DFT results

With r2SCAN, we obtain for an O atom (bonded to 3 Ga; 3.19 Å from the defect) at an O vacancy holding one H (charge +1; as H on metal; the missing O was bonded to 3 Ga; nearest metals Ga at 1.8 Å, Ga at 2.2 Å, Ga at 2.3 Å, Ga at 3.1 Å and Ga at 3.6 Å) in Ga₂O₃ in the amorphous phase (remark: not checked against measurements; a learned potential made the glass; without the cell's charged background, about 0.2 eV higher per unit of positive charge; with the core hole its sign may differ) an initial-state ΔBE(O 1s) vs. the O mean in the defect-free film of 0.51 eV and an initial-state ΔBE(O 1s) vs. the same atom without the defect of 0.24 eV.

With r2SCAN, we obtain for a free-standing 0.72 nm thick (100) film of Nb3Al [Pm-3n] (5 atomic layers, both faces Al/Nb-terminated, 300 K, current along the less conductive in-plane <100> axis) (remark: not checked against measurements; magnetic here, unlike the bulk, perhaps spuriously; functionals differ widely on its moments) a Sharvin conductance per width GSh/W at a Fermi-level offset of -0.2 eV of 5.75 G₀/nm, a Sharvin conductance per width GSh/W at a Fermi-level offset of -0.1 eV of 5.94 G₀/nm, a Sharvin conductance per width GSh/W at a Fermi-level offset of +0.1 eV of 3.30 G₀/nm and a Sharvin conductance per width GSh/W at a Fermi-level offset of +0.2 eV of 3.47 G₀/nm.

Calculations on the (Bi(C) + V(C)) complex in cubic C [Fd3̄m] (in the lowest-energy configuration along its migration path) with r2SCAN (remark: depends on the cell's size; this method missed its lab check) yield a min eig(Pij), elastic dipole tensor, q = -1, EF − E_VBM = 0 (positive for expansion) of 7.2 eV, a second-largest principal value of the elastic dipole tensor Pij at q = -1 with the Fermi level at the valence band edge (positive sign for expansion) of 56.1 eV and a highest elastic dipole principal value for the defect with charge -1, Fermi level at the top of the valence band (expansion positive) of 56.1 eV.

Calculations on a bilayer of PtSSe (S-Pt-Se from the bottom) on PtSSe (Se-Pt-S from the bottom) sliding from AcB CbA to AcB AcB stacking (stacking listed bottom to top, anions in uppercase) with r2SCAN+rVV10 (remark: not checked against measurements) yield a peak interlayer shear stress (out of AcB AcB stacking) of 1103 MPa.

Calculations on the elementary step CH₃CH(CH₃)OH(ad) → CH₃C(CH₃)OH(ad) + H(ad) on acac-modified Ru(0001) (ligand density 2.5 nm⁻²) (1.59 nm² cell, acac: acetylacetonate) with optB88-vdW//rev-vdW-DF2 (remark: the same calculation in rev-vdW-DF2 missed its lab check on clean surfaces' barriers; the barrier may be too high, as the path starts above the reactants' lowest state; the clean surface's cell may differ in width) yield a transition-state energy relative to that on the clean surface, both referenced to the gas phase of 0.38 eV.

Calculations on an extra Co atom in amorphous SiO₂ with one OH group per six Si (q = +1 e, averaged over the simulation cells) with r2SCAN (remark: the glass is a bond-switching model) yield a Bader charge of cobalt (Co) at the saddle point of the diffusion hop of 0.81 e, a net spin moment at the migration saddle point of 2 μ_B, a shortest interatomic distance to Co at the migration transition state of 2.03 Å and an elastic strain energy of the glass network at the migration transition state of 0.71 eV.

Calculations on the reaction Ge-S + HCl → Ge-Cl + H-S of one molecule with one Ge-S bond in amorphous GeS2 (at one 2.35 Å bond picked for a low transition state, with the attacked Ge bonded to 2 S, and the leaving S to 2 Ge at an angle of 83° to the bond) with r2SCAN on r2SCAN+rVV10 geometries (remark: not checked against measurements; a learned potential made the glass) yield an energy of the pre-reaction complex relative to the gas-phase molecule and the bare glass of 0.11 eV.

Calculations on the reaction MoO2Cl2* → MoO2Cl* + Cl* on Si-terminated Mo3Si(110) precovered with 17.7 Mo per nm² (1.35 nm² cell) with optB88-vdW//rev-vdW-DF2 (remark: the same calculation in rev-vdW-DF2 missed its lab check on clean surfaces' barriers; an adsorbed state may be short-lived; it may split as it lands) yield a transition-state energy relative to the adsorbed reactant of 0.04 eV.

With LAK with a full core hole on r2SCAN geometries, we obtain for an O atom (neighbours Ga at 1.89 Å (which has 4 O), Zn at 1.99 Å (4 O), Zn at 2.00 Å (4 O), Zn at 2.11 Å (4 O)) in amorphous Ga-Zn oxide (Ga:Zn = 1:2) (defect-free, quenched sample 6, 1 eV broadening, energy scale calibrated to ZnO's measured peak) (remark: such values missed their lab check; a learned potential made the glass) an O K-edge absorption threshold (taken at a cross-section of 0.25 Mb) of 532.46 eV, an O K-edge absorption centroid position in the 528–548 eV window of 538.52 eV, an O K-edge XANES peak energy (peak 1 of 2) of 536.1 eV and an O K-edge absorption peak energy (2nd of 2 peaks) of 545.9 eV.

With DD-RSH-CAM, we obtain for the Sn(In) defect in cubic InAl₃As₄ [P4̄3m] (atomically ordered alloy) a d_min(Sn–As), q = 0 of 2.64 Å, a Δr(Sn) from the lattice site, q = 0 of 0.02 Å, a d_min(Sn–As), q = -1 of 2.62 Å and a Δr(Sn) from the lattice site, q = -1 of 1.25 Å.

With transition-state theory on HSE06-D3(BJ)//r2SCAN+rVV10 with a ωB97M-V cluster correction, we obtain for the reaction Si-H* + VOCl3 → Si-VOCl2* + HCl (ligand exchange on a hydrogen-ended surface) on Si(100)-(2×1), with one H on each dimer atom (1.18 nm² cell) (remark: not checked against measurements) a log10 of the rate constant in s⁻¹ from the adsorbed state at 300 °C of 0.7 and a log10 of the rate constant in s⁻¹ from the adsorbed state at 400 °C of 2.5.

Calculations on B at the Σ11 (113)[1-10] symmetric tilt grain boundary in bcc W (one solute atom per 1.00 nm²) with r2SCAN (remark: only its sign was checked against measurements) yield a Rice-Wang change in cleavage work per impurity atom (negative when embrittling), impurity left in place on cleavage of 0.66 eV and a change in the Griffith work of interfacial separation due to the solute (solute left at the site where cleavage finds it) of 0.11 J m⁻².

Calculations on Si on P's site at the Ga core of the perfect 60° dislocation in cubic GaP [F4̄3m] (Burgers vector 1/2⟨110⟩, line along ⟨110⟩, glide plane (111), core structure: glide set, with a 5/7 ring and a single period, one defect per 15.4 Å of line) with r2SCAN (remark: this method missed its lab check in Si; includes the potential of a charged line, which depends on the cell) yield a binding energy to the dislocation in charge state -1 (positive = attractive) of 0.74 eV.

Calculations on an O vacancy near the interface of SiO2 on the polar faces of Al0.25Ga0.75N (5.6 Å into the amorphous SiO2 from interface 1, the metal face, (0001), of Al0.25Ga0.75N against SiO2, at a site bonded to 2 Si, Fermi level at the VBM of Al0.25Ga0.75N, against O2 molecules) with HISS (remark: one site in one model; not converged with the cell's size; not checked against measurements) yield a formation energy of the +2 charge state of 0.10 eV and a formation energy of the +1 charge state of 3.48 eV.

With B3LYP-D4/C-PCM, we obtain for the second activated complex formed as water breaks the Ge–O bond of Ge(OH)-OGeOH (a cluster mimicking GeO) in an aqueous medium (3 further explicit waters, in pure water, associative path; at this point: 3 H transfers) a germanium–oxygen separation along the bond to the leaving group of 1.953 Å and a modulus of the imaginary frequency ωi of 288 1/cm.

Calculations on an In atom (neighbours O at 2.12, 2.13, 2.20, 2.22, 2.25 and 2.42 Å; nearest metal In at 3.25 Å) in amorphous In-Zn oxide (In:Zn = 2:1) (defect-free, quenched sample 8) with r2SCAN (remark: not checked against measurements; a learned potential made the glass) yield an initial-state ΔBE(In 1s) vs. the In mean in the defect-free film of 0.12 eV.